According to optB86b-vdW, NbVC in No. 129 has a volume of 12.2 Å³/atom. According to r2SCAN+rVV10, Ni3AuIn4 in Im-3m has a formation energy from the elements of -0.06 eV atom⁻¹. At the r2SCAN level, BaMg2Cu2 in I4/mmm shows a D_calc of 4.408 g/cc, a mean nearest-neighbor separation of 2.846 angstrom, a unit cell dimension a of 4.399 angstrom, a c lattice constant of 12.19 angstrom and an average of the 5 shortest interatomic distances from the Cu site of 2.766 angstrom. At the DD-RSH-CAM level, BaAl2S4 in No. 97 shows a calculated Eg^dir of 5.716 eV. Experimentally, BaAl2S4 (cubic, Pa-3) has a band gap of 4.1 eV.